optB88-vdW on rev-vdW-DF2 geometries predicts that an ordered monolayer of the phosphonic acid C2H7O3P (R-PO(OH)2 → RPO3H* + ½ H2, R = ethyl) on bare Ni(111) (4.81 molecules per nm², 1 per cell) (remark: not checked against measurements) has a reaction energy per molecule relative to the uncoated surface and gas-phase molecules (negative = favorable) of -1.79 eV.

HSE06 on r²SCAN geometries predicts that an O atom (bonded to 1 In and 2 Ga at 1.87 to 2.06 Å) in amorphous phase of In-Ga-Zn-O with 1:4:1 cation stoichiometry (defect-free, quenched sample 4) (remark: such values missed their lab check; a learned potential made the glass) has a ¹⁷O quadrupole coupling C_Q (eQV_zz/h) of 4.28 MHz.

r²SCAN on r²SCAN+rVV10 geometries gives an N atom (in C4H13N2OSn; bonded to 2 C and Sn) of the adsorbed product of the step O-Sn(NMe2)3* + H2O → O-Sn(NMe2)2(OH)* + HNMe2 (earlier: Sn(NMe2)4 binds at O-H and loses NMe2 as HNMe2) on amorphous InGaZnO4 surface with OH at an areal density of 6.9 nm⁻² (coverage 0.86 per nm²) (remark: one small patch, and a learned potential made the glass; the surface is metastable, as it has a lower form; the product may have lower forms) a Bader charge on N in the ground state of -1.24 e, an atoms-in-molecules (AIM) charge on N with the core vacancy present and its charge counted of -1.18 e and a core-hole-induced increase in the adsorbate's Bader electron count (overestimates CT) of 0.21.

optB88-vdW//rev-vdW-DF2 gives CHCHCCHCCH* dissociation to CHCHCCHCC* + H* at the (100) surface of iridium (remark: not checked against measurements) a ΔEr (each adsorbed species calculated separately) of 0.25 eV.

HSE06 gives Mg on Si's site next to interstitial Cu in α-quartz SiO2 (P3221) (charge +2, spin 3/2, about C1 symmetry, nucleus: Mg with 4 O at 1.91 to 1.95 Å, part of the defect, 1.95 Å from the atom with the most spin) (remark: the sign means little, as η is near 1) an e²qQ/h for ²⁵Mg of -7.36 MHz and an EFG asymmetry (Vxx − Vyy)/Vzz of 0.90.

DD-PBE0 on HSE06 geometries predicts that a pair made of Te at a substitutional site and interstitial F in Si (charge 0, spin 1/2, about C3v symmetry, nucleus: Si with 4 Si at 2.35 to 2.36 Å, 3.68 Å from the atom with the most spin, mean of 6 alike) (remark: the cell is far too small for this state; sensitive to the k-mesh) has an integrated spin magnetization in the atom's Voronoi volume of 0.011 electrons.

HSE06 predicts that the Si_2Ge≡Ge• dangling bond with added F, near the SiO2/relaxed Si0.5Ge0.5(001) interface (0.6 Å into the Si0.5Ge0.5 from interface 2) (remark: one site in one model; shallow levels aren't counted; a lower structure may be missing) has a stable charge state for EF from EV to EC in Si0.5Ge0.5 of 0.00 e.

r²SCAN+rVV10 in VASP gives an isolated Ti atom on a single MoSe2 layer (remark: this method missed its lab check on barriers; the program warned about an electronic state) an adatom migration barrier for hopping in the most favorable direction of 0.410 eV.

PBEsol on HSE06 geometries predicts that a pair made of C on the Si site and P on the Si site in 4H-SiC (4H polytype, charge 0, spin 1/2, on the quasi-cubic site of Si and the quasi-cubic site of Si, about C1 symmetry, nucleus: Si with 4 C at 1.88 to 1.89 Å, 2.67 Å from the atom with the most spin) (remark: this charge is never the stable one; the isotropic part lacks core polarization) has a ²⁹Si isotropic hyperfine coupling constant of -62.0 MHz and an axial spin-dipolar term b of the ²⁹Si A-tensor (A∥ = a_iso + 2b) of -2.85 MHz.

r²SCAN+rVV10 predicts that one N2 molecule in amorphous MgAl2O4 (at one cell's lowest site, centred 2.23 Å from the nearest atom of the undisturbed glass, closest contact N to O 2.39 Å, at rest) (remark: a learned potential made the glass; bonds of the glass change) has a sum of the net Bader charges of the molecule's atoms of -0.21 e, an intramolecular bond distance of 1.117 Å, a displacement of the most displaced atom of the amorphous host of 0.62 Å and an E_strain (glass) of 0.68 eV.

LDA + Kubo-Greenwood on PBEsol geometries predicts that randomly placed Cl atoms on Al sites in Al3Ti (I4/mmm) (D022 structure, 6.2 per 100 lattice sites, or 8% of the Al sites, atoms at rest, averaged over directions) has a residual resistivity ρ0 of 164 μΩ-cm and a ρ_res/c (c = defect concentration) of 26 μΩ cm per % of sites.

PBEsol ΔSCF on r²SCAN+rVV10 geometries predicts that a C atom (in C11H25HfN3; bonded to H, 2 C and Hf; one of 5 alike) of reacted HfCp(NMe2)3 (turned into C11H25HfN3 (with H2 from the slab, on O)) on (010) β-Ga2O3 hydroxylated to 5.8 bridging and 5.8 terminal OH/nm² (coverage 0.73 per nm²) (remark: not checked against measurements; other products may be lower) has a C 1s core-level shift (CLS) referenced to the C atom with H, 2 C and Hf neighbors in an isolated HfCp(NMe2)3 molecule of -0.01 eV.

HSE06 gives Ca on Hf's site next to N on O's site in monoclinic HfO2 (P21/c) (charge +1, spin 1, on the O site with 3 Hf at a mean 2.08 Å, about C1 symmetry, nucleus: N with 1 O at 1.26 Å, 2 Hf at 2.30 to 2.93 Å and 1 Ca at 2.37 Å, part of the defect and with the most spin) an isotropic hyperfine parameter A_iso of ¹⁴N of 24.9 MHz, a dipolar hyperfine coupling T of ¹⁴N (A∥ = A_iso + 2T) of -19.2 MHz, a ¹⁴N nuclear quadrupole coupling constant of 2.09 MHz, an EFG asymmetry (Vxx − Vyy)/Vzz of 0.42, an integrated spin magnetization in the atom's Voronoi volume of 1.331 electrons and a s-projected spin magnetization within the atom's PAW sphere of 0.034 electrons.

r²SCAN+rVV10//rev-vdW-DF2 gives the reaction Co(acac)3* → Co(acac)2* + acac* on Si-terminated CoSi2(111) precovered with 16.1 Si per nm² (1.49 nm² cell, acac: acetylacetonate) (remark: the same calculation in rev-vdW-DF2 missed its lab check on clean surfaces' barriers; the barrier may be far too high, as the path may not begin at the reactant's lowest pose; DFT didn't follow the whole path; it binds differently on the clean surface; the clean surface's value is doubtful) a ΔETS relative to the clean surface (gas-phase reference for both) of 0.22 eV.

rev-vdW-DF2 gives solid Fe(C14H14O) (C14H14O has SMILES CC(CC([O-])=C1C=CC=C1)c1cc[cH-]c1) (molecular crystal, space group P212121, 4 formula units per primitive cell) a mean bond length ⟨d(Fe–C)⟩ of 2.037 Å, a shortest non-bonded O...H distance between molecules of 2.36 Å, a shortest non-bonded C...H distance between molecules of 2.71 Å, a minimum intermolecular C–C distance of 3.41 Å and a shortest non-bonded Fe...C distance between molecules of 4.10 Å.

LDA on r²SCAN+rVV10 geometries predicts that a hexagonal wurtzite AlN(0001) slab between the Ti-terminated (111) surfaces of two TiN electrodes shorted together (8 cation planes thick, rock-salt TiN strained to fit the film, abrupt single-domain model, with 1/3 N added for each outermost cation at its top interface, at the bottom electrode) (remark: the same calculation in r2SCAN+rVV10 missed its lab check; includes any change in the interface's bonding) has an n-type SBH difference between polarization states (away from minus toward the electrode) of -0.26 eV.

PBEsol on rescaled r²SCAN geometries gives a free-standing 1.03 nm thick (100) film of OsSi (Pm-3m) (7 atomic layers, both faces Si-terminated) (remark: not checked against measurements) a formation energy per atom relative to the bulk compound at 0 K (chemical potential of excess atoms taken from silicon in the diamond structure) of 0.342 eV atom⁻¹ and an excess energy per unit nominal surface area at 0 K with diamond-structure silicon as the reference for surplus atoms of 2.22 J m-2.

r²SCAN predicts that an O atom (bonded to 1 Ga and 2 Zn; 3.86 Å from the defect) at an O vacancy holding two H (charge +2; as one H on metal and a hydroxyl; the missing O was bonded to 2 Ga and 1 Zn; nearest metals Zn at 1.7 Å, Ga at 1.8 Å, Ga at 3.0 Å, Ga at 3.1 Å and Ga at 3.6 Å) in amorphous Ga-Zn oxide (Ga:Zn = 1:1) (remark: not checked against measurements; a learned potential made the glass; includes a lasting rearrangement of the glass; without the cell's charged background, about 0.2 eV higher per unit of positive charge; with the core hole its sign may differ) has an initial-state O 1s core-level shift (CLS) from the mean O binding energy in the defect-free film of -0.39 eV and an O 1s BE shift (initial state only, same atom, defective minus pristine) of 0.02 eV.

binary-encounter-Bethe (BEB) theory on Hartree-Fock orbitals with an ωB97M-V threshold gives gaseous Sn(MeCp)2 (name: bis(methylcyclopentadienyl)tin) (remark: not checked against measurements) a total electron-impact ionization cross section at 50 eV of 30.5 Å², a total electron-impact ionization cross section at 70 eV of 31.7 Å², a total electron-impact ionization cross section at 100 eV of 30.4 Å², a total electron-impact ionization cross section at 200 eV of 23.6 Å², a total electron-impact ionization cross section at 500 eV of 13.6 Å² and a total electron-impact ionization cross section at 1000 eV of 8.19 Å².

r²SCAN+rVV10 gives tetragonal HfO2 in P42/nmc with Al at 3.12% and Sc at 3.12% of the cation sites and O vacancies at 1.56% of the O sites for charge neutrality (stress-free, one quasi-random Hf30AlScO63 cell) (remark: not checked against measurements; the tetragonal cell is distorted, and is tetragonal only on average) a mean electronic dielectric constant of 4.65.

transition-state theory on RPBE//r²SCAN+rVV10 predicts that the etch step H2O2(g) → H2O (near the surface, with no covalent bond to it) + O (on a further Ge and its neighbour Si), with the surface's Ge-Si parted (the first reaction of H2O2 near the Si-Si back bond of (*GeH)(*Si)2SiH) on Si0.5Ge0.5(100)-(2×1), with one H on each dimer atom (near the site: one Si that starts bonded to Si at 2.35, Ge at 2.38, Ge at 2.40 and Ge at 2.41 Å, 1.22 nm² cell) (remark: r2SCAN+rVV10 missed its lab check on barriers; a structure isn't fully relaxed; another bond may react more easily; one random arrangement of the alloy) has a log10 of the forward rate per vacant site (s⁻¹) from the gas at a reactant partial pressure of 1 Torr and 25 °C of -10.6, a log10 of the forward rate per vacant site (s⁻¹) from the gas at a reactant partial pressure of 1 Torr and 250 °C of -4.9 and a log10 of the forward rate per vacant site (s⁻¹) from the gas at a reactant partial pressure of 1 Torr and 600 °C of -1.6.

ωB97M-V/SMD//B3LYP-D4 predicts that the aqueous cleavage of the Mo-O bond of MoO2(OH)-OMoO2OH (a cluster model of MoO3) by HF (2 further explicit waters, etchant at 1 mol/L, a path on which the metal first binds the new group) (remark: this method missed its lab check; includes the metal's uptake of water; the metal may hold too few waters; forms with a further bridge, which can be much lower, were left out) has a Gibbs free energy of the reactant complex relative to the separated reactants at 25 °C of 6.7 kJ mol⁻¹, a first transition-state free energy with respect to infinitely separated reactants (molybdenum–fluorine bond formation and hydrogen transfer, 25 °C) of 26.9 kJ mol⁻¹, a free energy at 25 °C of the intermediate with the bond unbroken and a new non-aqua ligand on the metal centre, relative to the isolated reactants of -23.1 kJ mol⁻¹, a G(TS2) − G(separated reactants) for Mo–O bond breaking with H transfer at 25 °C of 22.5 kJ mol⁻¹ and a relative free energy of the product complex (PC) at 25 °C, with the sum of the isolated reactants set to zero of 4.0 kJ mol⁻¹.

rev-vdW-DF2 predicts that atomic O on the TiN(100) surface (the most weakly bound atom of an adsorbed layer of 9.8 O atoms/nm² (7 per cell), with the others left on the surface, most stable site) (remark: metastable, as a structure with a displaced host atom lies over 1 eV lower) has a maximum displacement d_max of any host atom in response to all O in the supercell of 0.78 Å and a lattice distortion energy of the host per cell, induced by all O atoms together of 13.00 eV.

PBEsol on rescaled r²SCAN geometries predicts that the bound Ar–vacancy pair, with the vacancy on the O site, in tetragonal IrO2 (P4_2/mnm) (Ar next to 3 Ir and 6 O) (remark: not checked against measurements) has a binding energy of interstitial argon to the vacancy excluding ZPE (positive for attraction) of 3.65 eV and an energy released when the vacancy captures an interstitial Ar atom (positive if exothermic, with r²SCAN zero-point correction) of 3.66 eV.

HISS + one-dimensional multiphonon theory with HSE06 coupling predicts that Sc on the Hf site in zircon-type HfSiO4 (net spin 2 μB at charge +1 and 1 μB at charge 0) (remark: the same atoms are lower as another defect; a real capture probably passes through an excited state; such values missed their lab check badly, and real capture can be far faster) has a hole capture cross section by direct multiphonon emission at 300 K for the defect in charge state 0 of 3.6e-15 cm².

rev-vdW-DF2 predicts that the decomposition of surface-bound HCOOH to surface-bound CHOH and O on Rh(111) with 9.9 coadsorbed F atoms per nm² (1.01 nm² cell) (remark: not checked against measurements) has a ΔEr (each adsorbed species calculated separately) of 0.92 eV.

r²SCAN with a full core hole gives an O atom (neighbours Ga at 1.94 Å (which has 5 O), In at 2.05 Å (4 O), In at 2.17 Å (6 O), In at 2.34 Å (6 O)) in amorphous phase of In-Ga-Zn-O with 2:2:1 cation stoichiometry (defect-free, quenched sample 7, 1 eV broadening, energy scale calibrated to ZnO's measured peak) (remark: not checked against measurements; a learned potential made the glass) an O K-edge absorption intensity at the top of peak 1 of 2 (as a cross section) of 0.75 Mb and a X-ray absorption cross-section σ at the 2nd of 2 O K-edge peaks of 0.95 Mb.

r²SCAN predicts that P63mc GaN containing 1.2×10²¹ cm⁻³ of Y_Ga substitutional defects (2.78% of Ga sites) (periodic array of neutral dopants, at the undoped r2SCAN lattice, no spin-orbit coupling) (remark: not checked against measurements) has a ratio of doped to pristine conduction band velocity where EF would lie with one electron per dopant, corrected for the array's zone folding of 1, a Bloch character of the unfolded conduction band at the filling level for one electron per dopant atom of 96 %, an Y character of the CB (at EF for 1 e⁻ per dopant) of 1.1 % and a wavefunction weight of the undoped conduction band on the replaced atom, at the nominal Fermi level for one electron per impurity atom of 1.0 %.

r²SCAN+rVV10 gives 2L MgBr2 with antiparallel AbC-AcB stacking order (sites lettered from the bottom, anions in capitals) (remark: not checked against measurements; the conduction edge is a shallow state that may depend on the vacuum's width) a CBM energy at the Γ point referenced to the top-surface vacuum level of -2.201 eV, a CBM weight on layer 1 from the bottom of 51 % and a CBM weight on layer 2 from the bottom of 49 %.

RPBE//rev-vdW-DF2 gives the elementary step SiH3CH3* → SiH2CH3* + H* on tetragonal WSi2(112) (Si termination) with N(CH3)2 pre-adsorbed at 4.0 per nm² (1.24 nm² cell) an Ea,rev (from separately adsorbed products) of 1.61 eV and a saddle-point energy with respect to the gaseous reactant of 1.83 eV.

binary-encounter-Bethe (BEB) theory on G0W0 levels//ωB97X-D3(BJ) gives gaseous ZrCl2(OH) (name: dichloro(hydroxo)zirconium) (remark: not checked against measurements) a total electron-impact ionization cross section at 50 eV of 13.1 Å², a total electron-impact ionization cross section at 70 eV of 13.7 Å², a total electron-impact ionization cross section at 100 eV of 13.2 Å², a total electron-impact ionization cross section at 200 eV of 10.4 Å², a total electron-impact ionization cross section at 500 eV of 6.05 Å² and a total electron-impact ionization cross section at 1000 eV of 3.65 Å².

ωB97M-V/SMD//B3LYP-D4 with no outer waters predicts that the aqueous species VF5(OH)²⁻ (octahedral, doublet) has a WBI_min(V–F) of 0.46, a max. WBI(V–F) of 0.64 and a Wiberg index for the vanadium–hydroxide bond of 0.77.